Simulation summary

Formula	Symmetry	Case	Theory	Remark	Formation energy [eV per atom]	experiment
C₉H₆CoN₆O₂	#12	-	r2SCAN+rVV10	-	-0.08	-
gamma-Ca₂GeO₄	-	-	r2SCAN meta-GGA	-	-2.80	-
Sn₂InBiS₅	#36	-	r2SCAN+rVV10	-	-0.52	-
GeTe0.756Se0.244	R3m	random alloy	r2SCAN+rVV10	-	-0.07	-
Pd₁₋ₓCuₓ (x = 0.746)	#225	randomly substituted solid solution	r2SCAN meta-GGA	-	-0.07	-
CaₓMg₁₋ₓO (x = 0.108)	#225	randomly substituted solid solution	r2SCAN meta-GGA	-	-2.95	-
(GdₓBi₁₋ₓ)₂Sn₂O₇ (x = 0.375)	#227	randomly substituted solid solution	r2SCAN meta-GGA	The cell didn't keep the structure that is given, since the atoms of one kind of site moved 0.27 Å together, so its values are those of a distorted form	-2.07	-
Sr₂N	#166	-	r2SCAN+rVV10	-	-0.72	-
TiₓV₁₋ₓAu₄ (x = 0.5)	#87	randomly substituted solid solution	r2SCAN meta-GGA	-	-0.20	-
2H-NiAgO₂	#194	-	r2SCAN meta-GGA	-	-0.81	-
Ga₂CuAgO₄	#187	-	r2SCAN meta-GGA	-	-1.47	-
Cd3MnCl8	R-3m	-	r2SCAN+U+rVV10	-	-1.42	-
PtₓIr₁₋ₓS₂ (x = 0.857)	#164	randomly substituted solid solution	r2SCAN+rVV10	-	-0.44	-
LuInSi₂O₇	#12	randomly substituted solid solution	r2SCAN meta-GGA	-	-2.99	-
Sb₃AsS₆	#26	-	r2SCAN+rVV10	-	-0.26	-
Pb₂RaI₆	#12	-	r2SCAN+rVV10	-	-1.12	-
PbₓZn₁₋ₓTe (x = 0.733)	#225	randomly substituted solid solution	r2SCAN+rVV10	The cell didn't keep the structure that is given, since its atoms moved up to 1.1 Å from their sites, so its values are those of a distorted form	-0.40	-
ZrₓLu₁₋ₓGe₂ (x = 0.5)	#63	randomly substituted solid solution	r2SCAN meta-GGA	-	-0.61	-
Ta₂MnZn₂O₈	#15	-	r2SCAN+U	-	-2.60	-
LuₓBi₁₋ₓVO₄ (x = 0.9)	#88	randomly substituted solid solution	r2SCAN meta-GGA	-	-3.11	-
PdₓRh₁₋ₓSi (x = 0.5)	#62	randomly substituted solid solution	r2SCAN meta-GGA	-	-0.70	-
In2Ta3Se6	P-6m2	-	r2SCAN+rVV10	-	-0.78	-
cubic MoSrO₃	-	-	r2SCAN meta-GGA	-	-2.64	formation enthalpy -306 kcal/mol (298 K)
PbₓY₁₋ₓTe (x = 0.233)	#225	randomly substituted solid solution	r2SCAN+rVV10	The cell didn't keep the structure that is given, since its atoms moved up to 2.3 Å from their sites, the atoms of one kind of site moved 0.50 Å together and it was strained by 5%, so its values are those of a distorted form	-1.32	-
Zr₂CO	#160	-	r2SCAN meta-GGA	-	-1.91	-
CaPd3V4O12	Im-3	-	r2SCAN meta-GGA	-	-2.05	-
Ba2CaOsO6	Fm-3m	-	r2SCAN meta-GGA	-	-2.53	-
ReBr₃	#166	-	r2SCAN+rVV10	-	-0.44	ReBr3 (phase not stated): formation enthalpy -39.3 kcal/mol (298 K)
(BiₓIn₁₋ₓ)₂Se₃ (x = 0.9445)	#166	randomly substituted solid solution	r2SCAN+rVV10	-	-0.45	-
Ta₃LaO₉	#62	-	r2SCAN meta-GGA	-	-3.31	-
Gd₂GeO₅	#14	-	r2SCAN meta-GGA	-	-3.09	-
BₓRu₁₋ₓAs (x = 0.933)	#216	randomly substituted solid solution	r2SCAN meta-GGA	-	-0.03	-